DFT results

BEEF-vdW predicts that V2Co2Zn in P4/mbm, #127 (remark: doubtful: it includes the strain energy of another functional's geometry) has a formation energy of -0.06 eV/atom.

DFT (r2SCAN) gives TiMo3N4 in P6_3/mmc, #194 a formation energy of -0.81 eV/atom.

MACE-MPA-0 (machine-learned potential) predicts that Zr2Au2In in P42/mnm has a formation energy of -0.51 eV/atom.

SCAN+rVV10 gives Ti4Ta3NbC8 in C2/m, #12 (remark: doubtful: it includes the strain energy of another functional's geometry) a formation energy of -0.89 eV/atom.

HSE06+D3(BJ) predicts that PtPdTe3S in P3m1, #156 (remark: doubtful: it includes the strain energy of another functional's geometry) has a formation energy of -0.41 eV/atom.

TM gives Ti2Mo in I4/mmm, #139 (remark: doubtful: it includes the strain energy of another functional's geometry) a formation energy of -0.04 eV/atom.

hybrid DFT (HSE06) predicts that La4FeCuCo2Ge8 in Cm, #8 has a formation energy of -0.55 eV/atom.

DFT (r2SCAN) predicts that Be2Ge2PSbAs2 in P1, #1 has a formation energy of -0.15 eV/atom.

MACE-MPA-0 (machine-learned potential) predicts that Ag4Al5 in P-1, #2 has a formation energy of -0.04 eV/atom.

hybrid DFT (HSE06) gives MnRhAs in P6_3mc, #186 (remark: doubtful: it includes the strain energy of another functional's geometry) a formation energy of -0.54 eV/atom.

DFT-PBEsol gives SrEuAu2Zn4Ge2 in Amm2, #38 a formation energy of -0.51 eV/atom.

DFT (LDA) predicts that La2Pt4Al3Sn in P-4m2, #115 (remark: doubtful: it includes the strain energy of another functional's geometry) has a formation energy of -1.06 eV/atom.

DFT-PBEsol predicts that LaAuS2 in C2/m, #12 has a formation energy of -1.32 eV/atom.

BEEF-vdW gives CdHg4S2Se3 in Imm2, #44 (remark: doubtful: it includes the strain energy of another functional's geometry) a formation energy of -0.15 eV/atom.

SCAN+rVV10 gives Sr3SiO5 in P4/ncc, #130 (remark: doubtful: it includes the strain energy of another functional's geometry) a formation energy of -3.33 eV/atom.

DFT (r2SCAN) gives Rb2MnCu2Te4 in C2/m, #12 a formation energy of -0.63 eV/atom.

PET-OMat-S (machine-learned potential) gives a 2D sheet of Cu2STe in P4mm, #99 (1 layer) (remark: doubtful: it includes the strain energy of another functional's geometry) a formation energy of -0.03 eV/atom.

PET-OMat-S (machine-learned potential) predicts that Sn2HgBi2 in P4/mbm, #127 has a formation energy of 0.10 eV/atom.

hybrid DFT (HSE06) predicts that Ti2NSb in P6_3/mmc, #194 (remark: doubtful: it includes the strain energy of another functional's geometry) has a formation energy of -1.12 eV/atom.

RPA@r2SCAN predicts that ScAl3N4 in P-43m has a formation energy of -1.52 eV/atom.

DFT (r2SCAN) gives Au3Ag2BiIn2 in Fmmm, #69 (remark: doubtful: it includes the strain energy of another functional's geometry) a formation energy of -0.01 eV/atom.

DFT-PBEsol predicts that SrRhZnIn in R3m has a formation energy of -0.34 eV/atom.

DFT (r2SCAN) predicts that Co3Ir3Cu2Al6 in Pm, #6 (remark: doubtful) has a formation energy of -0.18 eV/atom.

rMS-RPBEl gives NbZnGa in P4/nmm, #129 (remark: doubtful: it includes the strain energy of another functional's geometry) a formation energy of -0.24 eV/atom.

DFT-PBEsol predicts that Sc6TeSe in Amm2 has a formation energy of -0.76 eV/atom.

WC gives beta-Mn-type Mo3Al2C (remark: doubtful: it includes the strain energy of another functional's geometry) a formation energy of -0.21 eV/atom.

rSCAN predicts that SrSeO4 in I4_1/a, #88 (remark: doubtful: it includes the strain energy of another functional's geometry) has a formation energy of -1.88 eV/atom. As measured, SrSeO4 (P21/c) has a formation enthalpy of -1143 kJ/mol (298 K).

DFT-PBEsol predicts that SrS2O6 in R3, #146 (remark: doubtful: it includes the strain energy of another functional's geometry) has a formation energy of -1.70 eV/atom.

DFT-PBEsol gives KO3I in P2_1/m, #11 (remark: doubtful) a formation energy of -1.07 eV/atom. Experiment gives KO3I (P21/m) a formation enthalpy of -508.2 kJ/mol (monoclinic, 298 K).

DFT-PBEsol predicts that L12 VCo3 has a formation energy of -0.22 eV/atom.

DFT (r2SCAN) gives MoCo5Pt6 in Immm, #71 (remark: doubtful: it includes the strain energy of another functional's geometry) a formation energy of -0.16 eV/atom.

r2SCAN+D3(BJ) predicts that Ti6TaIn5 in Cmmm has a formation energy of -0.21 eV/atom.